Simulation summary

crystal; space group; system; method; remark; result; experiment
lithium gallium ditelluride (LiGaTe2); R3m, rhombohedral; (11-20) facet, 8.7-Å-thick slab; optB86b-vdW; doubtful: it includes the strain energy of another functional's geometry; specific surface energy 0.30 J/m²; -
Ag6Pb6Au2BiSb; Amm2; -; PBEsol; doubtful: the cell and its end members may not have kept one structure; mixing energy relative to Ag3Pb3AuSb and Ag3Pb3AuBi in the Pmm2 structure 2.068 meV atom⁻¹; -
Mo2Fe; -; (001) film, about 13 Å thick ({110} on the underlying cubic axes), with Re for the outermost Mo; optB86b-vdW; -; "density of electronic states g(E) within roughly 0.2 eV on either side of the Fermi level 1.035 states/eV per atom; degree of spin polarisation around EF -2.46 %; maximum local spin moment 2.230 μ_B"; -
CoPd; Pmmn, orthorhombic; (100) facet, 9.2-Å-thick slab; PBEsol; -; net spin moment 1.10 μ_B/atom; -
InGa3Se3S; P3m1, trigonal; Hg_In, 1 of 4 replaced; r2SCAN+D3(BJ); doubtful: it includes the strain energy of another functional's geometry; substitutional energy 1.62 eV; -
CSi3; P3m1, trigonal; (11-20) facet, 8.5-Å-thick slab; LDA; doubtful: it includes the strain energy of another functional's geometry; specific surface energy 1.01 J/m²; -
ordered Sn2.5Ge0.5C2; Cm, monoclinic; -; LDA; -; density of electronic states g(E) within roughly 0.4 eV on either side of the Fermi level 0.173 states/eV per atom; -
δ′-niobium mononitride; P63/mmc, hexagonal; (10-10) facet, 5.1-Å-thick slab; PBEsol; -; electron work function 3.61 eV; NbN (phase not stated): work function = 3.92 eV
YIn2AlO6; R3, rhombohedral; -; PBEsol; doubtful; orientationally averaged effective hole mass (harmonic average) 1.978 m_e; -
LaPd2Ge2; I4/mmm; (100) surface, 8.7 Å film; r2SCAN; -; specific surface energy 1.26 J/m²; -
WCrO6; Imma, orthorhombic; -; LAK; doubtful: it includes the strain energy of another functional's geometry; ΔHf -1.81 eV per atom; -
LiCu2P2; I4/mmm, tetragonal; S_P, 25% S substitution; PBE; -; density of electronic states g(E) within roughly 0.4 eV on either side of the Fermi level 0.213 states/eV per atom; -